First-principles data

Calculations on the initial uptake of HfCl4 after the inhibitor pyridine (100 Pa; a full layer wherever it stays) on bare Cu(111) versus amorphous HfO2 with 6.7 OH per nm² (precursor at 10 Pa) with transition-state theory on r²SCAN+rVV10 (no better than guessing on published processes) (remark: this method missed its lab check on sticking probabilities; first steps on ideal surfaces, not a film's selectivity; one patch of a glass that a learned potential made; the limits are for a further step that takes 1 s or no time; this approach missed its lab check on selectivity; uptake on Cu(111) is rough; uptake on HfO2 may be too high) yield a lower limit of log10 of the uptake rate on Cu(111) over that on HfO2 (150 °C) of -20.7, a lower limit of log10 of the uptake rate on Cu(111) over that on HfO2 (250 °C) of -19.8, a lower limit of log10 of the uptake rate on Cu(111) over that on HfO2 (350 °C) of -7.2, a upper limit of log10 of the uptake rate on Cu(111) over that on HfO2 (150 °C) of -10.7, a upper limit of log10 of the uptake rate on Cu(111) over that on HfO2 (250 °C) of -9.4 and a upper limit of log10 of the uptake rate on Cu(111) over that on HfO2 (350 °C) of 0.0.